{"formula": "Al-decorated Σ9 (114)[1-10] symmetric tilt grain boundary in bcc W", "case": "dopant on W site, 2.35 dopant atoms/nm²", "xc": "r2SCAN meta-GGA", "nearest-neighbour Al–W spacing (minimum) [Å]": 2.59, "Bader charge qB of the Al impurity [e]": 1.64, "additional expansion perpendicular to the boundary plane vs. the clean boundary [Å]": -0.11}